Task: estimate the r2SCAN+rVV10 result for monoclinic NbPbNBr4 (No. 5).
Answer: density 5.65 g/cm³, energy above competing phases 161 meV/atom and cohesive energy 3.84 eV/atom

Q: What does r2SCAN+rVV10 give for tetragonal Mn2NaSbSe (No. 107)?
A: The density is 4.49 g/cm³, the energy above competing phases is 73 meV/atom and the cohesive energy is 3.32 eV/atom.

Task: estimate the DFT-r2SCAN result for orthorhombic Na3Be2N5 (No. 41).
Answer: density 2.22 g/cm³ and cohesive energy 3.92 eV/atom

Task: estimate the DFT-r2SCAN result for LiIr3 (Imm2).
Answer: density 17.82 g/cm³, energy above competing phases -43 meV/atom, cohesive energy 5.94 eV/atom and states at Fermi level 0.66 per eV per atom

Task: estimate the DFT-r2SCAN result for orthorhombic LiBa2BO3F2 (No. 26).
Answer: density 5.05 g/cm³, energy above competing phases 66 meV/atom and cohesive energy 5.68 eV/atom

Q: What does r2SCAN+rVV10 give for rhombohedral AsI6P (No. 146)?
A: The density is 4.51 g/cm³, the energy above competing phases is 27 meV/atom and the cohesive energy is 2.02 eV/atom.

Q: What does r2SCAN+rVV10 give for rhombohedral AgK3Cl4 (No. 160)?
A: The density is 2.61 g/cm³, the energy above competing phases is 46 meV/atom and the cohesive energy is 3.24 eV/atom.

Q: What does DFT-r2SCAN give for rhombohedral ThCaN2 (No. 166)?
A: The density is 7.40 g/cm³, the energy above competing phases is 14 meV/atom and the cohesive energy is 6.03 eV/atom.

Task: estimate the r2SCAN+rVV10 result for tetragonal BiSnZn2Ba (No. 129).
Answer: density 7.45 g/cm³, energy above competing phases 25 meV/atom, cohesive energy 2.80 eV/atom and states at Fermi level 0.25 per eV per atom

Task: estimate the DFT-r2SCAN result for NaHS (R3m).
Answer: density 1.82 g/cm³
In the lab, NaHS (R-3m) shows a density of 1.79 g/cm³ (298 K).

Q: What does DFT-r2SCAN give for rhombohedral RhNaS2 (No. 166)?
A: The density is 4.47 g/cm³, the energy above competing phases is 10 meV/atom and the cohesive energy is 4.04 eV/atom.

Task: estimate the r2SCAN+rVV10 result for orthorhombic Mn2KSbSe (No. 63).
Answer: density 4.40 g/cm³, energy above competing phases -21 meV/atom and cohesive energy 3.43 eV/atom

Q: What does DFT-r2SCAN give for rhombohedral PdLiH2 (No. 166)?
A: The density is 5.37 g/cm³ and the states at Fermi level is 0.095 per eV per atom.

Task: estimate the r2SCAN+rVV10 result for HfTiCCl2 (P3m1).
Answer: density 6.19 g/cm³, energy above competing phases 11 meV/atom, cohesive energy 6.07 eV/atom and states at Fermi level 0.26 per eV per atom

Q: What does DFT-r2SCAN give for monoclinic barium orthotitanate (No. 12)?
A: The density is 5.18 g/cm³, the energy above competing phases is 11 meV/atom and the cohesive energy is 6.15 eV/atom.
Measurements on Ba2TiO4 (P21/c) find a density of 5.3 g/cm³ (pycnometric).

Q: What does DFT-PBEsol give for cubic ZnPt2Li (No. 225)?
A: The density is 14.61 g/cm³ and the states at Fermi level is 0.28 per eV per atom.

Task: estimate the optB86b-vdW result for CuAuCl4 (C2/c).
Answer: density 4.39 g/cm³

Task: estimate the r2SCAN+rVV10 result for tetragonal lithium zinc iodide (No. 121).
Answer: density 4.07 g/cm³, energy above competing phases 7 meV/atom and cohesive energy 2.60 eV/atom

Task: estimate the DFT-PBEsol result for cubic AlRhMg2 (No. 216).
Answer: density 4.71 g/cm³ and states at Fermi level 0.40 per eV per atom

Q: What does optB86b-vdW give for BaY2S2F4 (I4mm)?
A: The density is 4.77 g/cm³.

Q: What does DFT-r2SCAN give for Na6CdCl8 (Fm-3m)?
A: The density is 2.52 g/cm³, the energy above competing phases is -6 meV/atom and the cohesive energy is 3.15 eV/atom.

Q: What does r2SCAN+rVV10 give for orthorhombic antimony selenoiodide (No. 31)?
A: The density is 5.31 g/cm³, the energy above competing phases is 70 meV/atom and the cohesive energy is 2.61 eV/atom.
Experimentally, SbSeI (Pnma) has a density of 5.88 g/cm³ (298 K, X-ray).

Task: estimate the DFT-r2SCAN result for Rb2CaHfO4 (P2/c).
Answer: density 5.87 g/cm³, energy above competing phases 19 meV/atom and cohesive energy 5.47 eV/atom

Task: estimate the r2SCAN+rVV10 result for KCoC4O4 (R3).
Answer: density 1.76 g/cm³, energy above competing phases 342 meV/atom and cohesive energy 5.66 eV/atom

Task: estimate the r2SCAN+rVV10 result for monoclinic aluminum vanadate (No. 12).
Answer: density 3.73 g/cm³, energy above competing phases -28 meV/atom and cohesive energy 6.24 eV/atom

Task: estimate the DFT-PBE result for Zr2TcAg (P4/mmm).
Answer: density 8.39 g/cm³, energy above competing phases -17 meV/atom, cohesive energy 5.72 eV/atom and states at Fermi level 1.02 per eV per atom

Q: What does DFT-r2SCAN give for Fe3ZnAl2 (C2/m)?
A: The density is 6.23 g/cm³, the energy above competing phases is 12 meV/atom, the cohesive energy is 3.96 eV/atom and the states at Fermi level is 0.40 per eV per atom.

Q: What does DFT-r2SCAN give for monoclinic B8S15 (No. 8)?
A: The density is 1.22 g/cm³, the energy above competing phases is 14 meV/atom and the cohesive energy is 4.53 eV/atom.

Q: What does DFT-r2SCAN give for CsTlMoO4 (I-4)?
A: The density is 4.69 g/cm³, the energy above competing phases is 74 meV/atom and the cohesive energy is 4.73 eV/atom.

Task: estimate the rev-vdW-DF2 result for SnF2 (C2/c).
Answer: density 4.87 g/cm³ and energy above competing phases -42 meV/atom
As measured, SnF2 (monoclinic, C2/c) has a density of 4.875 g/cm³ (single crystal, 293 K, X-ray).

Task: estimate the DFT-r2SCAN result for tetragonal Ti2Cr2CN3 (No. 123).
Answer: density 5.69 g/cm³, cohesive energy 5.94 eV/atom and states at Fermi level 0.193 per eV per atom

Task: estimate the r2SCAN+rVV10 result for monoclinic CsTe2 (No. 5).
Answer: density 4.53 g/cm³, energy above competing phases 79 meV/atom and cohesive energy 2.63 eV/atom